First-principles data

We ran r²SCAN with HSE06 band edges on a vacancy on the selenium sublattice in ordered MgSe$_{0.8}$S$_{0.2}$ (No. 71) (4j, frac. coords. 0.5 0 0.3) (remark: further charges may be stable) and found that its luminescence band width at room temperature for capture of a hole by the defect with charge +1 is 0.49 eV. We ran r²SCAN with HSE06 band edges on a substitutional fluorine impurity at the sulfur site in platinum(II) sulfide (PtS) (No. 131) (in the growth environment that most promotes this defect) and found that its defect formation energy E^f for a mid-gap Fermi level is 1.30 eV.